Computed values

Crystal & Symmetry & Functional & Result \\
\hline
Sr4CrTa3O12 & Im-3m & r2SCAN+U & interband imaginary permittivity ε″ at 0.5 eV 2.7; interband imaginary permittivity ε″ at 0.75 eV 12; interband imaginary permittivity ε″ at 1 eV 5.2; interband imaginary permittivity ε″ at 1.25 eV 2.1; interband imaginary permittivity ε″ at 1.5 eV 0.94; interband imaginary permittivity ε″ at 2 eV 0.22 \\
Y$_2$AlS & No. 63 & r²SCAN & interband imaginary permittivity ε″ at 3 eV 4.9; interband imaginary permittivity ε″ at 5 eV 6.8 \\
ScAuZn2 & Fm-3m & r²SCAN & interband imaginary permittivity ε″ at 0.5 eV 19; interband imaginary permittivity ε″ at 0.75 eV 14; interband imaginary permittivity ε″ at 1 eV 13; interband imaginary permittivity ε″ at 1.25 eV 12; interband imaginary permittivity ε″ at 1.5 eV 18; interband imaginary permittivity ε″ at 2 eV 20 \\
CaNi4In & F-43m & r²SCAN & interband imaginary permittivity ε″ at 3 eV 7.4; interband imaginary permittivity ε″ at 5 eV 6.5 \\
AgAuSe$_4$ & No. 11 & r2SCAN+rVV10 & interband imaginary permittivity ε″ at 3 eV 15; interband imaginary permittivity ε″ at 5 eV 6.7 \\
Ca$_3$Al$_5$ & No. 194 & r²SCAN & interband imaginary permittivity ε″ at 0.5 eV 49; interband imaginary permittivity ε″ at 0.75 eV 47; interband imaginary permittivity ε″ at 1 eV 41; interband imaginary permittivity ε″ at 1.25 eV 31; interband imaginary permittivity ε″ at 1.5 eV 22; interband imaginary permittivity ε″ at 2 eV 21 \\
VMo$_2$Si & No. 131 & r²SCAN & interband imaginary permittivity ε″ at 3 eV 25; interband imaginary permittivity ε″ at 5 eV 11 \\
Zr2Zn2GaAl & P-6m2 & r²SCAN & interband imaginary permittivity ε″ at 3 eV 14; interband imaginary permittivity ε″ at 5 eV 13 \\
Hf3Cu2 & I4/mmm & r²SCAN & interband imaginary permittivity ε″ at 3 eV 15; interband imaginary permittivity ε″ at 5 eV 7.7 \\
TaPd$_8$Al$_2$ & No. 71 & r²SCAN & interband imaginary permittivity ε″ at 3 eV 20; interband imaginary permittivity ε″ at 5 eV 6.3 \\
Co2RhIr & I-4m2 & r²SCAN & interband imaginary permittivity ε″ at 0.5 eV 118; interband imaginary permittivity ε″ at 0.75 eV 77; interband imaginary permittivity ε″ at 1 eV 57; interband imaginary permittivity ε″ at 1.25 eV 49; interband imaginary permittivity ε″ at 1.5 eV 45; interband imaginary permittivity ε″ at 2 eV 45 \\
CaThRh$_4$ & No. 216 & r²SCAN & interband imaginary permittivity ε″ at 0.5 eV 92; interband imaginary permittivity ε″ at 0.75 eV 71; interband imaginary permittivity ε″ at 1 eV 64; interband imaginary permittivity ε″ at 1.25 eV 52; interband imaginary permittivity ε″ at 1.5 eV 39; interband imaginary permittivity ε″ at 2 eV 20 \\
LaScAs & No. 129 & r2SCAN+rVV10 & interband imaginary permittivity ε″ at 0.5 eV 25; interband imaginary permittivity ε″ at 0.75 eV 29; interband imaginary permittivity ε″ at 1 eV 21; interband imaginary permittivity ε″ at 1.25 eV 15; interband imaginary permittivity ε″ at 1.5 eV 13; interband imaginary permittivity ε″ at 2 eV 11 \\
Y$_8$CAs$_3$Te$_4$ & No. 166 & r2SCAN+rVV10 & interband imaginary permittivity ε″ at 0.5 eV 7.3; interband imaginary permittivity ε″ at 0.75 eV 3.3; interband imaginary permittivity ε″ at 1 eV 3.4; interband imaginary permittivity ε″ at 1.25 eV 2.6; interband imaginary permittivity ε″ at 1.5 eV 3.2; interband imaginary permittivity ε″ at 2 eV 5.9 \\
PtCuGa & C2/m & r²SCAN & interband imaginary permittivity ε″ at 0.5 eV 69; interband imaginary permittivity ε″ at 0.75 eV 56; interband imaginary permittivity ε″ at 1 eV 34; interband imaginary permittivity ε″ at 1.25 eV 22; interband imaginary permittivity ε″ at 1.5 eV 19; interband imaginary permittivity ε″ at 2 eV 11 \\
Y$_6$Rh$_5$Cu & No. 65 & r²SCAN & interband imaginary permittivity ε″ at 0.5 eV 98; interband imaginary permittivity ε″ at 0.75 eV 47; interband imaginary permittivity ε″ at 1 eV 27; interband imaginary permittivity ε″ at 1.25 eV 20; interband imaginary permittivity ε″ at 1.5 eV 15; interband imaginary permittivity ε″ at 2 eV 9.3 \\
Ti$_5$Co & No. 63 & r²SCAN & interband imaginary permittivity ε″ at 3 eV 20; interband imaginary permittivity ε″ at 5 eV 7.3 \\
TaNbW & No. 63 & r²SCAN & interband imaginary permittivity ε″ at 3 eV 20; interband imaginary permittivity ε″ at 5 eV 21 \\
Ca2Pd5Zn2Sb & P4/mbm & r²SCAN & interband imaginary permittivity ε″ at 3 eV 9.4; interband imaginary permittivity ε″ at 5 eV 6.2 \\
CaPt$_2$O$_6$ & No. 162 & r²SCAN & interband imaginary permittivity ε″ at 3 eV 2.3; interband imaginary permittivity ε″ at 5 eV 4.8 \\
BaBi$_2$As$_2$ & No. 166 & r2SCAN+rVV10 & interband imaginary permittivity ε″ at 3 eV 16; interband imaginary permittivity ε″ at 5 eV 6.3 \\
Sr$_2$Pt$_3$AlSi$_4$ & No. 115 & r²SCAN & interband imaginary permittivity ε″ at 0.5 eV 71; interband imaginary permittivity ε″ at 0.75 eV 33; interband imaginary permittivity ε″ at 1 eV 24; interband imaginary permittivity ε″ at 1.25 eV 19; interband imaginary permittivity ε″ at 1.5 eV 19; interband imaginary permittivity ε″ at 2 eV 10 \\
Ta3Ga2N & P4132 & r²SCAN & interband imaginary permittivity ε″ at 0.5 eV 102; interband imaginary permittivity ε″ at 0.75 eV 64; interband imaginary permittivity ε″ at 1 eV 51; interband imaginary permittivity ε″ at 1.25 eV 28; interband imaginary permittivity ε″ at 1.5 eV 24; interband imaginary permittivity ε″ at 2 eV 23 \\
Zr6IrAs2 & P-62m & r²SCAN & interband imaginary permittivity ε″ at 3 eV 12; interband imaginary permittivity ε″ at 5 eV 11 \\
Ba$_2$Pd & No. 58 & r²SCAN & interband imaginary permittivity ε″ at 0.5 eV 26; interband imaginary permittivity ε″ at 0.75 eV 29; interband imaginary permittivity ε″ at 1 eV 25; interband imaginary permittivity ε″ at 1.25 eV 22; interband imaginary permittivity ε″ at 1.5 eV 22; interband imaginary permittivity ε″ at 2 eV 7.2 \\
ZrSbSe$_4$ & No. 12 & r2SCAN+rVV10 & interband imaginary permittivity ε″ at 3 eV 6.0; interband imaginary permittivity ε″ at 5 eV 13 \\
CoPt$_3$Te$_8$ & No. 12 & r2SCAN+rVV10 & interband imaginary permittivity ε″ at 3 eV 13; interband imaginary permittivity ε″ at 5 eV 6.7 \\
YCoAl4 & Pmma & r²SCAN & interband imaginary permittivity ε″ at 3 eV 19; interband imaginary permittivity ε″ at 5 eV 8.6 \\
Zr$_3$As$_2$P & No. 164 & r²SCAN & interband imaginary permittivity ε″ at 3 eV 12; interband imaginary permittivity ε″ at 5 eV 11 \\
Ti$_2$Ir$_3$Pt$_3$ & No. 47 & r²SCAN & interband imaginary permittivity ε″ at 3 eV 38; interband imaginary permittivity ε″ at 5 eV 7.7 \\
SrMgBi$_2$ & No. 129 & r2SCAN+rVV10 & interband imaginary permittivity ε″ at 0.5 eV 0.91; interband imaginary permittivity ε″ at 0.75 eV 0.89; interband imaginary permittivity ε″ at 1 eV 1.1; interband imaginary permittivity ε″ at 1.25 eV 1.1; interband imaginary permittivity ε″ at 1.5 eV 1.2; interband imaginary permittivity ε″ at 2 eV 4.1 \\
Sr3Au4Zn7 & C2/m & r²SCAN & interband imaginary permittivity ε″ at 0.5 eV 97; interband imaginary permittivity ε″ at 0.75 eV 54; interband imaginary permittivity ε″ at 1 eV 45; interband imaginary permittivity ε″ at 1.25 eV 34; interband imaginary permittivity ε″ at 1.5 eV 26; interband imaginary permittivity ε″ at 2 eV 14 \\